compound & system & method & remark & ground-state q$_{Bader}$(N) [e] & Bader charge on N in the core-hole state, including the charge of the hole [e] \\
\hline
β-Si$_{3}$N$_{4}$(0001) (6.0 NH$_{2}$/nm², 6.0 NH/nm²) & surface N atom (bonded to 2 H, and to C of the adsorbate; accepting an H bond from N; 1.5 Å above the adsorbate-free surface's top heavy atom) beside reacted butanal (turned into C4H10NO (with NH2 from the slab, on Si)), θ = 0.67 nm⁻² & r2SCAN on r2SCAN+rVV10 geometries & other products may be lower & -1.19 & -1.20 \\